First-principles data

r2SCAN predicts that ordered AlAs0.8Sb0.2 (I-4) (-0.8% uniaxial strain along [001]) has a mean transverse strain of 0.261 %. r2SCAN gives digallium pentatelluride (Ga2Te5) (I4/m) (-1.2% uniaxial strain along [001]) a mean transverse strain of 0.333 %. PBEsol gives Al3CuFe2 (P4/mmm) (-1.5% uniaxial strain along [110]) a mean transverse strain of 0.432 %. HSE06 predicts that ordered Sr0.75Ca0.25Br2 (I4/mmm) (-1.5% uniaxial strain along [001]) has a mean transverse strain of 0.265 %.